Compound; Case; Method; Remark; Quadrupole coupling C_Q of ¹¹⁵In [MHz]
a-InZnO (In:Zn = 5:1); In atom (bonded to 6 O at 2.05 to 2.62 Å), quenched structure 4, no defects; LAK on r2SCAN geometries; "such values missed their lab check, which had only other elements; a learned potential made the glass"; 285
a-InZnO (In:Zn = 2:1); "In atom (bonded to 5 O; 3.65 Å from the defect) at an O vacancy holding one H (charge -1; as H on metal; the missing O was bonded to 3 In and 1 Zn; nearest metals In at 1.9 Å, In at 2.1 Å, In at 2.6 Å, Zn at 2.7 Å and In at 2.9 Å)"; HSE06 on r2SCAN geometries; "such values missed their lab check, which had only other elements; a learned potential made the glass; it may ionize in a larger cell; metals trap two of the electrons, and in HSE06 such forms are almost never as stable as charge +1"; 208